Computed values

Compound & System & Theory & Remark & Result \\
\hline
Ir2Si-terminated MnP-type IrSi(101) / 7.3 O atoms per nm² / Ir2Si-terminated MnP-type IrSi(101) junction & aligned leads with parallel close-packed rows, layers given bottom to top & LAK + Landauer transport & the same calculation in r2SCAN missed its lab check on sharp joins of pure metals; an idealized interface; may not be converged; a lower structure may exist & specific resistance 12.7 fΩ m²; mean electron reflection probability 75.2 %; Landauer conductance per area 0.05905 ×10¹⁵ S/m² \\
am-In$_{2}$O$_{3}$ & In atom (bonded to 5 O; 2.58 Å from the defect) at interstitial H (charge -1; as a hydroxyl; nearest metals In at 2.5 Å, In at 2.6 Å, In at 2.6 Å, In at 2.7 Å and In at 3.0 Å) & HSE06 on r2SCAN geometries & such values missed their lab check, which had only other elements; a learned potential made the glass; it may ionize in a larger cell; metals trap two of the electrons, and in HSE06 such forms are almost never as stable as charge +1; includes a lasting rearrangement of the glass & quadrupole coupling C_Q of ¹¹⁵In 199 MHz \\
interstitial N at the coincidence interface of C54 TiSi2(001) with N-terminated wurtzite AlN(000-1) & solute density one per 0.79 nm², 4:9 coincidence cell, 0.1° rotation, AlN strained by 2.5% and 1.9%, cell setting with a shortest and c longest & DFT (PBEsol) & the same calculation in r2SCAN missed its lab check; an idealized interface, with no sites tried inside the AlN; on the faces it's nearly two separate defects; the fracture surfaces are metastable; may depend strongly on the coverage; the conductor would break within itself first & Rice-Wang change in the work of separation per solute atom (negative if embrittling) (solute on the TiSi2 fracture surface) -0.41 eV \\
transition state for N diffusion into the ferromagnetic Co(0001) surface & the weakest-bound atom of a 10.5 N atoms/nm² adlayer (5 per cell), others kept on the surface, between its most stable site within 2.15 Å below the surface and that 2.15–4.3 Å deep & rev-vdW-DF2 & - & height of N above the clean surface's top atoms -1.90 Å; distance from N to the nearest Co 1.71 Å; distance from N to the nearest other N of the layer 3.27 Å; Bader charge of N -0.92 e; change in the slab's magnetic moment -11.5 μB \\
ZB indium phosphide & defect pair of silicon substituting for indium and a phosphorus monovacancy, charge +1, spin 1/2, about Cs symmetry, nucleus: In with 4 P at 2.54 to 2.61 Å, 4.03 Å from the atom with the most spin, mean of 2 alike & HSE06 hybrid DFT & the isotropic part lacks core polarization & isotropic ¹¹⁵In hyperfine coupling a 165 MHz; axial ¹¹⁵In hyperfine coupling b (A∥ = a + 2b) 14.5 MHz \\
CF$_{2}$C(O)CHC(CF$_{3}$)O* on Al/Cu-terminated η2-CuAl(001), Miller indices in the b < c < a setting & - & optB88-vdW//rev-vdW-DF2 & the same calculation in rev-vdW-DF2 missed its lab check; some starts fell apart, so it may be short-lived & formation energy (against H2O(g), CH4(g), HF(g) and H2(g)) 6.21 eV \\
In_Ni defect 4.3 Å beneath the Al-terminated (100) surface of NiAl & - & rev-vdW-DF2 & - & height of In above the clean surface's top atoms -4.14 Å; displacement of In from the lattice site 0.16 Å; distance from In to the nearest Ni 2.69 Å; distance from In to the nearest Al 2.70 Å; Bader charge of In -0.79 e; largest displacement of a host atom 0.41 Å \\
InGaZnO$_{4}$ in non-crystalline form & reaction Ga-O + H2O → Ga-OH + H-O of one molecule with one Ga-O bond, for cleavage of one typical Ga–O bond of length 1.84 Å, Ga center bound to 4 O, departing O bound to 2 Ga and 1 Zn, angles at O of 115° and 122° to the bond & r2SCAN on r2SCAN+rVV10 geometries & not checked against measurements; a learned potential made the glass; other bonds change too; the search is unsure in glasses with a metal & energy of the molecule beside the bond before it reacts (relative to the free gas and the empty glass) 0.65 eV \\